Simulation summary

WMoSe4, 2D form; DFT-PBEsol; ionization energy: 5.29 eV